With r2SCAN+rVV10, we obtain for C7H11NO3S in Cc a calculated Eg of 5.6 eV.

With r2SCAN+rVV10, we obtain for monoclinic Na2Pb3CeSe6 (sodium lead cerium selenide) in C2/m a shortest Ce–Se bond length of 2.85 Å, a shortest Na–Se bond length of 2.99 Å and a shortest Pb–Se bond length of 2.99 Å.

Calculations on orthorhombic Pr2(CN2)NBr in Cmmm with r2SCAN shifted to the HSE06 gap (remark: 4f levels left out) yield a calculated optical absorption onset relative to Eg of 0.80 eV, a direct optical absorption onset E_onset at 10 μm⁻¹ of 4.36 eV, an α_dir(589 nm) of 0.00 per μm and an ideal solar cell efficiency for a 0.5 μm thick absorber with direct absorption only of 1.8 %.

With r2SCAN+rVV10 shifted to the HSE06 gap, we obtain for Li3Y2PuTe6 in C2/m a calculated optical absorption onset relative to Eg of 0.42 eV, a direct optical absorption onset E_onset at 10 μm⁻¹ of 2.86 eV, an α_dir(589 nm) of 4.4 per μm and an ideal solar cell efficiency for a 0.5 μm thick absorber with direct absorption only of 18.5 %.

With DFT-r2SCAN, we obtain for GaVO4 in Cmcm a B/G ratio of 1.75, a longitudinal elastic wave velocity (vl) of 6.63 km/s, a shear sound velocity of 3.78 km/s, an average acoustic velocity of 4.20 km/s, a Debye temperature θD of 554 K and a minimum lattice thermal conductivity of 1.6 W m⁻¹ K⁻¹.

Calculations on tetragonal intermetallic Pt9In2Al in P4/mmm with DFT-r2SCAN yield a 11 component of the elastic stiffness tensor in Voigt notation of 298 GPa, a 12 component of the elastic stiffness tensor in Voigt notation of 196 GPa, a 13 component of the elastic stiffness tensor in Voigt notation of 189 GPa, a 33 component of the elastic stiffness tensor in Voigt notation of 299 GPa, a 44 component of the elastic stiffness tensor in Voigt notation of 89.2 GPa and a 66 component of the elastic stiffness tensor in Voigt notation of 93.5 GPa.

Calculations on tetragonal intermetallic Pd4Cu3Ga in I4/mmm with DFT-r2SCAN yield a shortest Pd–Cu bond length of 2.58 Å and a shortest Pd–Ga bond length of 2.59 Å.

With DFT-r2SCAN, we obtain for hexagonal Er3BeCrS7 (erbium beryllium chromium sulfide) in P63 a CBM effective mass of 3.10 mₑ.

With r2SCAN+rVV10, we obtain for PbUSn2S6 in R3 an E_f of -0.8 eV atom⁻¹.

Calculations on orthorhombic intermetallic CaCd4 in Immm with DFT-r2SCAN yield a plasma frequency of 5.77 eV, an rms Fermi velocity ⟨v_F²⟩^(1/2) of 9.25 ×10⁵ m/s, a bulk resistivity × electron mean free path of 14.3 ×10⁻¹⁶ Ω m², a plasma frequency along the direction where it is lowest of 4.75 eV, a maximum Drude plasma frequency of 6.23 eV and a ρ × λ (best axis) of 11.7 ×10⁻¹⁶ Ω m².

Calculations on TiVS4 in C2/m with r2SCAN+rVV10 yield an electronic density of states at the Fermi level N(EF) of 0.30 per eV per atom.

With r2SCAN+rVV10, we obtain for monoclinic CsAlSe2 (cesium aluminum selenide) in C2/c a mh* (∥ c) of 1.0 mₑ, a hole effective mass perpendicular to the bc plane of 1.3 mₑ and a hole effective mass along the b axis of 32 mₑ.

With DFT-r2SCAN, we obtain for cubic intermetallic CoNiGa2 in Fm-3m a d ln M/d ln V of 1.06 and a B of 171 GPa.

With r2SCAN+rVV10, we obtain for orthorhombic Ca4BiNTe in Cmcm a CBM effective mass of 0.33 mₑ.

With r2SCAN+rVV10, we obtain for monoclinic BaGa2I8 (barium gallium iodide) in C2/m an occupation n_5p per Ba atom of 6.0, a centroid of the occupied Ba 5p PDOS (E_VBM = 0) of -12.76 eV, an occupation n_4s per Ga atom of 1.1, a centroid of the occupied Ga 4s PDOS (E_VBM = 0) of -6.80 eV, an occupation n_4p per Ga atom of 1.8 and an occupation n_5p per I atom of 5.3.

With DFT-r2SCAN, we obtain for monoclinic Pb3Zr2TiO9 (lead zirconium titanium oxide) in Cm an occupation n_3d per Ti atom of 2.0, a centroid of the occupied Ti 3d PDOS (E_VBM = 0) of -3.12 eV, an occupation n_2p per O atom of 4.9 and a centroid of the occupied O 2p PDOS (E_VBM = 0) of -2.27 eV.